Calculated properties

With rVV10, we obtain for a freestanding sheet of orthorhombic silicon diphosphide (space group #62) (1 layer) an ionization energy of 5.78 eV. Calculations on a freestanding sheet of tin zinc oxide Sn2ZnO3 (space group #59) (1 layer) with SOGGA yield an ionization energy of 5.22 eV. Calculations on the (100) surface plane of ordered InP0.6As0.4 (space group #5) (18.8 Å film) with EV93 yield an ionization energy of 4.10 eV. Calculations on the (100) surface plane of ordered CuIn0.5Al0.5Te2 (space group #121) (6.1 Å film) with HISS yield an ionization energy of 5.43 eV. With r2SCAN+D3(BJ), we obtain for the (001) surface plane of barium hafnium oxide Ba2HfO4 (space group #139) (20.0 Å film) an ionization energy of 3.84 eV. With PBEsol, we obtain for the (11-20) surface plane of ordered In0.25Al0.75P0.25As0.75 (space group #160) (6.1 Å film) an ionization energy of 5.36 eV. With r2SCAN+D3(BJ), we obtain for the (100) surface plane of zinc selenide (space group #136) (10.3 Å film) an ionization energy of 6.04 eV. As measured, ZnSe (F-43m) has an ionisation energy of 6.82 eV (vacuum-cleaved surface). Calculations on the (11-20) surface plane of YSr2SbO6 (space group #148) (5.9 Å film) with HSE06 yield an ionization energy of 6.25 eV. With r2SCAN, we obtain for the (11-20) surface plane of yttrium indium selenide YInSe2 (space group #160) (8.1 Å film) an ionization energy of 4.65 eV. Calculations on a freestanding sheet of Sb2Te5 with LDA yield an ionization energy of 5.15 eV. With HISS, we obtain for a freestanding sheet of ordered MoS1.2Se0.8 (space group #8) (2 layers) an ionization energy of 5.97 eV. With LDA, we obtain for a freestanding sheet of AuPS2 (remark: doubtful) an ionization energy of 4.92 eV. With HISS, we obtain for a thin (100)-oriented layer of mercury thallium chloride HgTlCl (about 9 Å thick (on the ordered crystal's own axes)) an ionization energy of 5.24 eV. Calculations on the (001) surface of PbVO3Cl (space group Pnma) (3.6 Å film) with PBEsol yield an ionization energy of 7.20 eV. With r2SCAN+D3(BJ), we obtain for the (100) surface plane of BiCaO2I (space group #107) (6.0 Å film) an ionization energy of 4.19 eV. Calculations on the (100) surface plane of ordered Si0.5Ge0.5 (space group #5) (7.9 Å film, hydrogen-capped) with PBEsol yield an ionization energy of 5.05 eV.